(La, Ta) co-doped monoclinic ZrO₂ (P21/c) with 6.25% La and 6.25% Ta on the cation sites (clamped to the polar phase's (001) plane at +2% biaxial strain, in its own lowest orientation, one quasi-random Zr28La2Ta2O64 cell) was studied in HSE06 on r²SCAN+rVV10 geometries (remark: not checked against measurements), where its computed Eg (counting any defect levels) equals 5.16 eV.